DFT results

Within HSE06-D3(BJ)//r2SCAN+rVV10 with a ωB97M-V cluster correction, the etch step (*O)3Si(NH2) + HF(g) + NH3(g) → (*O)2SiF(NH2) + *OH + NH3(g) (HF breaking the Si-O back bond, with NH3 as the proton's relay) on α-cristobalite SiO2(101) with 4.9 NH2 per nm² (1.63 nm² cell) (remark: not checked against measurements; the surface is metastable, as it has a lower form) is found to have a co-adsorption energy of both molecules before reaction (negative if bound) of -1.15 eV, a reaction energy (from the separated reactants to the separated products) of 0.12 eV and a reaction energy (from the separated reactants to the adsorbed products, before desorption) of -0.23 eV.

The etch step (*Si)3SiCl + H2O(g) + H2O(g) → (*Si)3Si(OH) + HCl(g) + H2O(g) (H2O replacing Cl, with a second H2O as the proton's relay) on Si(111) with a full layer of Cl, one on each top Si atom (1.15 nm² cell) was studied in r2SCAN+rVV10 (remark: not checked against measurements), where its co-adsorption energy of both molecules before reaction (negative if bound) equals -0.49 eV, its reaction energy (from the separated reactants to the separated products) equals 0.10 eV, its reaction energy (from the separated reactants to the adsorbed products, before desorption) equals -0.58 eV and its desorption energy of both gaseous products equals 0.67 eV.